| compound | system | functional | remark | result |
|---|---|---|---|---|
| the aqueous cleavage of the Si-N bond of Si(OH)3-N(SiH3)2 (a cluster model of silicon nitride) by HO2⁻ (keeping its O-O bond) | 3 further explicit waters, etchant at 1 mol/L, associative path | r2SCAN-D4/SMD//B3LYP-D4 | this method missed its lab check; in ωB97M-V/SMD it lies below a neighboring minimum, so is no barrier from that side | G(TS2) − G(separated reactants) for H transfer at 25 °C 34.1 kJ/mol; free energy at 25 °C of the third activated complex (cleavage of the Si-N bond) with the separated reactants taken as zero 44.1 kJ/mol |
| aqueous Si(OSiH3)F2-OSiH3 + H2SO4 reaction (Si–O cleavage, SiO2 cluster model) | 3 further explicit waters, etchant at 1 mol/L, its parts already together, associative path | PBE0-D3(BJ)/SMD//B3LYP-D4 | this method missed its lab check; in ωB97M-V/SMD it lies below a neighboring minimum, so is no barrier from that side | G(TS2) − G(separated reactants) for H transfer at 25 °C 68.9 kJ/mol; Gibbs energy of the third activated complex (breaking of the Si-O bond and transfer of H) minus that of the separated reactants at 25 °C 69.9 kJ/mol |
| scission by HF(aq) with H3PO4(aq) of the Si–N bond in the Si(NH2)2F-NHSiH3 cluster model of SiN_x | 3 further explicit waters, etchant at 1 mol/L, its parts already together, associative path | ωB97M-V/SMD//B3LYP-D4 | this method missed its lab check; in ωB97M-V/SMD it lies below a neighboring minimum, so is no barrier from that side | G(TS2) − G(separated reactants) for H transfer at 25 °C -55.1 kJ/mol |
| water attack on the SiN_x model cluster Si(NH2)3-N(SiH3)2 in the aqueous phase with rupture of the Si–N bond | 3 further explicit waters, in pure water, associative path | LC-ωPBE-D3(BJ)/SMD//B3LYP-D4 | this method missed its lab check; in ωB97M-V/SMD it lies below a neighboring minimum, so is no barrier from that side | G(TS2) − G(separated reactants) for H transfer at 25 °C 44.5 kJ/mol |
| aqueous HF + HCl etch step that breaks the Si-O bond of the SiO2 model cluster Si(OSiH3)2(OH)-OSiH3 | 3 further explicit waters, etchant at 1 mol/L, its parts already together, associative path | LC-ωPBE-D3(BJ)/SMD//B3LYP-D4 | this method missed its lab check; in ωB97M-V/SMD it lies below a neighboring minimum, so is no barrier from that side | G(TS2) − G(separated reactants) for H transfer at 25 °C 44.3 kJ/mol |
| the aqueous cleavage of the Si-N bond of Si(OH)3-NHSiH3 (a cluster model of silicon nitride) by water (helped by HF) | 3 further explicit waters, etchant at 1 mol/L, associative path | ωB97M-V/SMD//B3LYP-D4 | this method missed its lab check; in ωB97M-V/SMD it lies below a neighboring minimum, so is no barrier from that side | Gibbs energy of the Si–N cleavage/H-transfer transition state TS2 at 25 °C relative to the reactants at infinite separation 29.9 kJ/mol |
| breaking of the Si-Ge bond in a cluster model of SiGe, SiH(GeH3)(SiH3)-GeH3, on reaction with HF2⁻ in the aqueous phase | 3 further explicit waters, etchant at 1 mol/L, associative path | r2SCAN-D4/SMD//B3LYP-D4 | this method missed its lab check; no saddle was found, so a constrained structure stands in for it | Gibbs free energy change ΔG on going from the separated reactants to the second TS (Si–Ge scission) at 25 °C 93.7 kJ/mol |
| the aqueous cleavage of the Si-N bond of Si(OH)3-N(SiH3)2 (a cluster model of silicon nitride) by NH3 | 3 further explicit waters, etchant at 1 mol/L, associative path | r2SCAN-D4/SMD//B3LYP-D4 | this method missed its lab check; in ωB97M-V/SMD it lies below a neighboring minimum, so is no barrier from that side | Gibbs free energy change ΔG on going from the separated reactants to the second TS (Si–N scission) at 25 °C 83.2 kJ/mol |
| the aqueous cleavage of the Si-O bond of Si(OSiH3)F2-OSiH3 (a cluster model of SiO2) by water | 3 further explicit waters, in pure water, associative path | PBE0-D3(BJ)/SMD//B3LYP-D4 | this method missed its lab check; in ωB97M-V/SMD it lies below a neighboring minimum, so is no barrier from that side | G(TS2) − G(separated reactants) for H transfer at 25 °C 29.4 kJ/mol |
| H3PO4-aided reaction of Si(NH2)2F-N(SiH3)2 (SiN cluster model) with liquid water to break the Si-N bond | 3 further explicit waters, etchant at 1 mol/L, associative path | ωB97M-V/SMD//B3LYP-D4 | this method missed its lab check; in ωB97M-V/SMD it lies below a neighboring minimum, so is no barrier from that side | G(TS2) − G(separated reactants) for H transfer at 25 °C 5.4 kJ/mol; Gibbs free energy of TS5 (H transfer) relative to the separated reactants at 25 °C -51.9 kJ/mol |
| aqueous cleavage of the Si-N bond of Si(OSi(OH)3)(OH)2-NHSiH3 (a cluster model of nitride with silica on it) by water | 3 further explicit waters, in pure water, associative path | LC-ωPBE-D3(BJ)/SMD//B3LYP-D4 | this method missed its lab check; in ωB97M-V/SMD it lies below a neighboring minimum, so is no barrier from that side | TS2 free energy vs. free reactants (2 H transfers, 25 °C) 59.6 kJ/mol |
| the aqueous cleavage of the In-P bond of In(OH)2(H2O)-PH2 (a cluster model of InP) by HF | 3 further explicit waters, etchant at 1 mol/L, a path on which the metal first binds the new group | ωB97M-V/SMD//B3LYP-D4 | this method missed its lab check; no saddle was found, so a constrained structure stands in for it; includes the metal's uptake of water; the metal may hold too few waters | Gibbs energy of the In–F bond-forming transition state (TS2) at 25 °C measured from the reactants at infinite separation 38.8 kJ/mol |
| the aqueous cleavage of the Si-N bond of Si(NH2)3-NH2 (a cluster model of silicon nitride) by HF with H3PO4 | 3 further explicit waters, etchant at 1 mol/L, its parts already together, associative path | LC-ωPBE-D3(BJ)/SMD//B3LYP-D4 | this method missed its lab check; in ωB97M-V/SMD it lies below a neighboring minimum, so is no barrier from that side | G(TS2) − G(separated reactants) for H transfer at 25 °C -95.7 kJ/mol |
| the aqueous cleavage of the Ge-O bond of GeCl3-OGeH3 (a cluster model of GeO2) by HF with H3O⁺ | 3 further explicit waters, etchant at 1 mol/L, its parts already together, associative path | PBE0-D3(BJ)/SMD//B3LYP-D4 | this method missed its lab check; in ωB97M-V/SMD it lies below a neighboring minimum, so is no barrier from that side | G(TS2) − G(separated reactants) for H transfer at 25 °C 40.4 kJ/mol |
| Si–Ge bond-breaking step in the wet etching of SiGe (modeled by the SiH2(GeH3)-GeH3 cluster) by aqueous HF with acetic acid | 3 further explicit waters, etchant at 1 mol/L, its parts already together, associative path | r2SCAN-D4/SMD//B3LYP-D4 | this method missed its lab check; in ωB97M-V/SMD it lies below a neighboring minimum, so is no barrier from that side | Gibbs free energy change ΔG on going from the separated reactants to the second TS (Si–Ge scission) at 25 °C 91.5 kJ/mol; ΔG‡ for H transfer via TS3 measured from the separated reactants at 25 °C 78.1 kJ/mol |
| H3PO4-aided reaction of Si(NH2)3-NHSiF3 (SiN cluster model) with liquid water to break the Si-N bond | 3 further explicit waters, etchant at 1 mol/L, associative path | PBE0-D3(BJ)/SMD//B3LYP-D4 | this method missed its lab check; in ωB97M-V/SMD it lies below a neighboring minimum, so is no barrier from that side | G(TS2) − G(separated reactants) for H transfer at 25 °C -18.2 kJ/mol; TS3 Gibbs energy vs. free reactants (2 H transfers, 25 °C) -19.2 kJ/mol; relative Gibbs energy of TS4 (hydrogen transfer, 25 °C, separated reactants taken as zero) -10.3 kJ/mol; Gibbs free energy of TS5 (H transfer) relative to the separated reactants at 25 °C -10.7 kJ/mol |
| the aqueous cleavage of the Si-N bond of Si(NH2)3-NHSiH3 (a cluster model of silicon nitride) by NH2OH (by its O) | 3 further explicit waters, etchant at 1 mol/L, associative path | ωB97M-V/SMD//B3LYP-D4 | this method missed its lab check; in ωB97M-V/SMD it lies below a neighboring minimum, so is no barrier from that side | G(TS2) − G(separated reactants) for H transfer at 25 °C 49.7 kJ/mol |
| aqueous cleavage of the Si-O bond of Si(CH3)-O at a corner of the cage Si4O6, whose other corners bear H (a cluster model of a low-k organosilicate) by HF | 3 further explicit waters, etchant at 1 mol/L, associative path | ωB97M-V/C-PCM//B3LYP-D4 | this method missed its lab check; in ωB97M-V/SMD it lies below a neighboring minimum, so is no barrier from that side | ΔG(TS2, Si–O cleavage + 2 H transfers) vs. separated reactants at 25 °C 60.1 kJ/mol |
| aqueous HF + H3PO4 etch step that breaks the Si-O bond of the SiO2 model cluster Si(OH)3-OSiH3 | 3 further explicit waters, etchant at 1 mol/L, its parts already together, associative path | PBE0-D3(BJ)/SMD//B3LYP-D4 | this method missed its lab check; in ωB97M-V/SMD it lies below a neighboring minimum, so is no barrier from that side | G(TS2) − G(separated reactants) for H transfer at 25 °C 35.3 kJ/mol; free energy at 25 °C of the third activated complex (cleavage of the Si-O bond) with the separated reactants taken as zero 39.7 kJ/mol |
| the aqueous cleavage of the B-N bond of B(OH)2-NHSiH3 (a cluster model of SiBN) by water (helped by H3PO4) | 3 further explicit waters, etchant at 1 mol/L, associative path | PBE0-D3(BJ)/SMD//B3LYP-D4 | this method missed its lab check; in ωB97M-V/SMD it lies below a neighboring minimum, so is no barrier from that side | G(TS2) − G(separated reactants) for H transfer at 25 °C 13.1 kJ/mol |
| Si–Si bond rupture in aqueous medium with HF2⁻ as the etching species (silicon represented by the cluster SiH2(SiH3)–SiH3) | 3 further explicit waters, etchant at 1 mol/L, associative path | PBE0-D3(BJ)/SMD//B3LYP-D4 | this method missed its lab check; no saddle was found, so a constrained structure stands in for it | Gibbs energy change from the separated reactants to transition state 2 (Si–Si bond scission) at 25 °C 116.9 kJ/mol |
| H3PO4 attack in water that cleaves the Si–O bond of Si(OH)3-OAs(OH)2 (a molecular model of arsenic-doped oxide) | 3 further explicit waters, etchant at 1 mol/L, associative path | PBE0-D3(BJ)/SMD//B3LYP-D4 | this method missed its lab check; in ωB97M-V/SMD it lies below a neighboring minimum, so is no barrier from that side | G(TS2) − G(separated reactants) for H transfer at 25 °C 50.7 kJ/mol |
| the aqueous cleavage of the Si-N bond of Si(OH)2-NH in the ring Si(OH)2NH(SiH2NH) (a cluster model of silicon nitride) by OH⁻ | 3 further explicit waters, etchant at 1 mol/L, associative path | ωB97M-V/C-PCM//B3LYP-D4 | this method missed its lab check; in ωB97M-V/SMD it lies below a neighboring minimum, so is no barrier from that side | ΔG(TS2, Si–N cleavage + 2 H transfers) vs. separated reactants at 25 °C -8.3 kJ/mol |
| water-induced Si–H scission in SiF3-H under aqueous conditions | 3 further explicit waters, in pure water, associative path | DLPNO-CCSD(T)/CBS//B3LYP-D4 plus ωB97M-V/SMD solvation | this method missed its lab check; in ωB97M-V/SMD it lies below a neighboring minimum, so is no barrier from that side | G(TS2) − G(separated reactants) for H transfer at 25 °C 16.6 kJ/mol |
| aqueous cleavage of the Si-O bond of Si(OSiH3)2(SiH3)-OSiH3 (a cluster model of silicon's native oxide) by water | 3 further explicit waters, in pure water, associative path | ωB97M-V/SMD//B3LYP-D4 | this method missed its lab check; in ωB97M-V/SMD it lies below a neighboring minimum, so is no barrier from that side | Gibbs energy of the Si–O cleavage/H-transfer transition state TS2 at 25 °C relative to the reactants at infinite separation 73.4 kJ/mol |
| Si–O bond cleavage in SiH(OH)2–OSiH3 (HSQ cluster model) by HF in aqueous solution | 3 further explicit waters, etchant at 1 mol/L, associative path | ωB97M-V/SMD//B3LYP-D4 | this method missed its lab check; in ωB97M-V/SMD it lies below a neighboring minimum, so is no barrier from that side | G(TS2) − G(separated reactants) for H transfer at 25 °C 39.4 kJ/mol; free energy at 25 °C of the third activated complex (cleavage of the Si-O bond) with the separated reactants taken as zero 31.5 kJ/mol |
| aqueous cleavage of the Si-O bond of Si(OH)2-O in the ring Si(OH)2O(SiH2O)4 (a cluster model of SiO2) by water | 3 further explicit waters, in pure water, associative path | ωB97M-V/SMD//B3LYP-D4 | this method missed its lab check; in ωB97M-V/SMD it lies below a neighboring minimum, so is no barrier from that side | TS2 free energy vs. free reactants (2 H transfers, 25 °C) 78.3 kJ/mol; ΔG‡ for H transfer via TS3 measured from the separated reactants at 25 °C 73.0 kJ/mol; relative Gibbs energy of TS4 (Si-O bond breaking, 25 °C, separated reactants set to zero) 68.5 kJ/mol |
| aqueous-phase H3O⁺-mediated hydrolysis of the Si–N linkage in hydrogen-rich nitride or polysilazane modeled as the SiH2(NH2)-NHSiH3 cluster | 3 further explicit waters, etchant at 1 mol/L, associative path | LC-ωPBE-D3(BJ)/SMD//B3LYP-D4 | this method missed its lab check; in ωB97M-V/SMD it lies below a neighboring minimum, so is no barrier from that side | G(TS2) − G(separated reactants) for H transfer at 25 °C -14.9 kJ/mol |
| ethylenediamine-mediated hydrolysis of the Si–O linkage in the SiO2 model compound Si(OSiH3)2(OH)-OSiH3 under aqueous conditions | 3 further explicit waters, etchant at 1 mol/L, associative path | PBE0-D3(BJ)/SMD//B3LYP-D4 | this method missed its lab check; in ωB97M-V/SMD it lies below a neighboring minimum, so is no barrier from that side | G(TS2) − G(separated reactants) for H transfer at 25 °C 34.7 kJ/mol |
| acid hydrolysis of the Si–C bond in the low-k organosilicate cluster model Si(OSiH3)(OH)2-CH3 by aqueous H3O⁺ | 3 further explicit waters, etchant at 1 mol/L, dissociative path | r2SCAN-D4/SMD//B3LYP-D4 | this method missed its lab check; no saddle was found, so a constrained structure stands in for it; in ωB97M-V/SMD it lies below a neighboring minimum, so is no barrier from that side; probably too high, as the hydronium must stay beside the bond | Gibbs free energy ΔG at 25 °C of the second transition state, in which the Si–O bond forms and hydrogen is transferred, referenced to infinitely separated reactants 147.3 kJ/mol |
| breaking of the boron–oxygen bond of B(OH)2–OSi(OH)3, a molecular model of borosilicate glass, by H3PO4 together with the H3O⁺ ion in water | 3 further explicit waters, etchant at 1 mol/L, its parts already together, associative path | ωB97M-V/SMD//B3LYP-D4 | this method missed its lab check; in ωB97M-V/SMD it lies below a neighboring minimum, so is no barrier from that side | G(TS2) − G(separated reactants) for H transfer at 25 °C 52.9 kJ/mol; free energy at 25 °C of the third activated complex (cleavage of the B-O bond) with the separated reactants taken as zero 51.7 kJ/mol |
| water-induced Si–H scission in SiH2F-H under aqueous conditions | 3 further explicit waters, in pure water, associative path | ωB97M-V/SMD//B3LYP-D4 | this method missed its lab check; in ωB97M-V/SMD it lies below a neighboring minimum, so is no barrier from that side | TS2 free energy vs. free reactants (2 H transfers, 25 °C) 61.0 kJ/mol |